With rev-vdW-DF2, we obtain for Rh(EtCp)(chd) adsorbed on Rh(111) precovered with 7.6 O per nm² (1.57 nm² cell, chd: 1,3-cyclohexadiene) (remark: this method missed its lab check on clean surfaces; the layer rearranges into a lower form than its reference; includes a transfer of charge that depends on the cell, and is probably overstated; the layer has a lower arrangement that the search missed; the search may have missed a lower arrangement of the layer) an energy of adsorption (negative = exothermic) of -1.24 eV. Calculations on GaN (wurtzite), Ca content 25% and Ge content 25% of cation sites (fully relaxed, one Ga₂₄Ca₁₂Ge₁₂N₄₈ SQS, uniform switching through the layered hexagonal (P6_3/mmc) structure) with r2SCAN+rVV10 yield an average anion displacement during polarization switching, measured against the cations of 1.231 Å and an effective anion charge averaged over the switching path of -3.03 e. Calculations on a free-standing (1̄11) slab of monoclinic (P21/c) HfO₂ with 6 cation layers (2 H₂O per face per 44 Å² cell, 2 Gd_Hf and 1 O vacancy, dopants in the central layers) with PBEsol on r2SCAN+rVV10 geometries (remark: not checked against measurements; sensitive to the arrangement of H) yield an absolute difference in vacuum-level step between the doped and undoped films of 0.50 eV. Calculations on Cr incorporated on the B sublattice (Cr_B) in zinc-blende BN (charge 0, spin 3/2, about C2v symmetry, nucleus: N with 4 B at 1.53 to 1.57 Å, 3.99 Å from the atom with the most spin, mean of 2 alike) with DFT-HSE06 yield a ¹⁴N HFC principal value Aii (lowest in magnitude) of 1.69 MHz, a ¹⁴N HFC principal value Aii (second largest in magnitude) of 1.72 MHz, an A(¹⁴N) principal value (largest in magnitude) of 2.46 MHz and a core polarisation term of the ¹⁴N isotropic HFCC of -0.14 MHz. Calculations on the reaction N-H* + SiBr4 → N-SiBr3* + HBr (first ligand exchange) on β-Si₃N₄(0001) with NH₂ at 6.0 × 10¹⁴ cm⁻² and NH at 6.0 × 10¹⁴ cm⁻² (slab area 1.50 nm² per cell) with r2SCAN+rVV10 (remark: not checked against measurements) yield an adsorption energy E_ads of the reactant (negative = exothermic) of -0.44 eV, a reaction energy from separated reactants to separated products of -0.39 eV and a net energy change for adsorption plus surface reaction, starting from separated reactants and excluding product desorption of -0.31 eV. With RPBE on rescaled r2SCAN geometries, we obtain for the Cu_Co + C_i defect complex in Co (Fm3̄m) (108-atom host supercell) (remark: not checked against measurements) an Eb of the most stable configuration found (Eb > 0 for attraction) of 0.048 eV. With binary-encounter-Bethe (BEB) theory on Hartree-Fock orbitals with an ωB97M-V threshold, we obtain for gaseous Mo(NtBu)F2 (name: (tert-butylimido)difluoromolybdenum) (remark: not checked against measurements) an electron-impact TICS at 10 eV of 0.0895 Å² and an electron-impact TICS at 12 eV of 0.312 Å². With PBE0-D3(BJ)/SMD//B3LYP-D4 with no outer waters and a literature proton hydration energy, we obtain for the [TiCl₅(H₂O)]⁻/[TiCl₅(H₂O)]²⁻ redox couple in water (remark: the same calculation in ωB97M-V/SMD missed its lab check; the method's mean absolute error on like measurements is 0.38 V) a standard electrode potential relative to the standard hydrogen electrode (SHE) of -0.04 V. With DFT-HSE06, we obtain for Zr incorporated on the La sublattice next to Hf incorporated on the La sublattice (Zr_La–Hf_La) in hexagonal La₂O₃ (charge +1, spin 1/2, about Cs symmetry, nucleus: La with 7 O at 2.36 to 2.79 Å, 6.49 Å from the atom with the most spin, mean of 2 alike) (remark: this charge is never the stable one) a net unpaired spin inside the atomic Voronoi polyhedron of 0.003 electrons, a d-projected spin magnetization within the atom's PAW sphere of 0.002 electrons and a f-electron spin density integrated over the atomic PAW sphere of 0.001 electrons. Calculations on Tc incorporated on the In sublattice (Tc_In) in bixbyite In₂O₃ (Ia3̄) (charge +1, spin 3/2, on the In site with 6 O at a mean 2.18 Å, about S6 symmetry, nucleus: Tc with 6 O at 2.04 Å, part of the defect and with the most spin) with r2SCAN on HSE06 geometries (remark: transition-metal guests' couplings missed their lab check; the orbital term is left out, and may be large) yield an isotropic ⁹⁹Tc hyperfine coupling a of -306 MHz and a technetium-99 anisotropic hyperfine coupling b (A∥ = a + 2b) of 6.24 MHz. Calculations on an O atom (bonded to 3 Ga at 1.87 to 2.02 Å) in glassy Ga₂O₃ (quenched structure 6, no defects) with DFT-r2SCAN (remark: such values missed their lab check; a learned potential made the glass) yield a nuclear quadrupole coupling constant C_Q of ¹⁷O of 4.31 MHz and an asymmetry ηQ of the quadrupole coupling tensor of 0.41. With ωB97M-V//r2SCAN+rVV10, we obtain for SiHMe3 adsorbed on fluorinated bixbyite Y2O3(111), with 3.1 bridging F per nm² (undissociated, 0.52 molecules/nm²) (remark: not checked against measurements) an adsorption energy, defined as E(adsorbate/surface) − E(surface) − E(free adsorbate) of -0.90 eV. With DD-PBE0 on HSE06 geometries, we obtain for Ru incorporated on the Ga sublattice (Ru_Ga) in GaN (charge 0, spin 1/2, about Cs symmetry, nucleus: Ru with 4 N at 2.00 to 2.04 Å, part of the defect and with the most spin) a net unpaired spin inside the atomic Voronoi polyhedron of 0.685 electrons. With r2SCAN with HSE06 band edges, we obtain for Mg incorporated on the Sn sublattice (Mg_Sn) in inverse spinel O₄SnZn₂ (P4₁22) (under the most favourable growth conditions for the dopant, Δμ_Mg = -4.95 eV and Δμ_Sn = -3.41 eV relative to the elemental phases) (remark: not checked against measurements) a formation energy (charge 0, Fermi level at VBM) of 3.17 eV, a formation energy (charge -1, Fermi level at VBM) of 4.38 eV, a formation energy (charge -2, Fermi level at VBM) of 6.13 eV and a defect formation energy at mid-gap of 2.75 eV. With rev-vdW-DF2 on r2SCAN+rVV10 geometries, we obtain for the reaction Zr-O + H2S → Zr-SH + H-O of one molecule with one Zr-O bond in ZrO₂ with an amorphous structure (typical-bond average, N = 3) (remark: the same calculation in r2SCAN+rVV10 missed its lab check on reaction energies; a learned potential made the glass; the search is unsure in glasses with a metal; many such bonds gave no path; at some sites the attacked bond doesn't fully break) an overall reaction energy from the free gas molecule and guest-free glass to the product (negative if downhill) of 1.29 eV. Calculations on a Ga atom (bonded to 4 O; 3.69 Å from the defect) at an O vacancy (charge 0; the missing O was bonded to 1 In and 2 Zn; nearest metals Zn at 1.6 Å, Zn at 1.7 Å, In at 1.8 Å, Zn at 2.8 Å and In at 3.0 Å) in amorphous phase of In-Ga-Zn-O with 1:1:4 cation stoichiometry with DFT-r2SCAN (remark: such values missed their lab check; a learned potential made the glass) yield a ⁷¹Ga C_Q of 12.0 MHz and an asymmetry ηQ of the quadrupole coupling tensor of 0.20.